Y4NiPt3 (No. 25) | r²SCAN | N(E_F) including spin-orbit coupling 0.71 per eV per atom | spin-orbit-corrected cohesive energy E_coh 5.62 eV atom⁻¹
NbPt8Al2 (No. 12) | r²SCAN | N(E_F) including spin-orbit coupling 0.62 per eV per atom | spin-orbit-corrected cohesive energy E_coh 5.66 eV atom⁻¹
Ti5Ta2Nb2 (P-1) | r²SCAN | N(E_F) including spin-orbit coupling 1.25 per eV per atom | spin-orbit-corrected cohesive energy E_coh 5.61 eV atom⁻¹
RhIrGe2 (No. 31) | r²SCAN | N(E_F) including spin-orbit coupling 0.49 per eV per atom